Formula	Symmetry	System	Method	Largest on-site spin moment [μ_B]
LiTl2TiCl6 (10-10) surface	R-3, #148	slab thickness = 6.0 Å	HSE06	0.870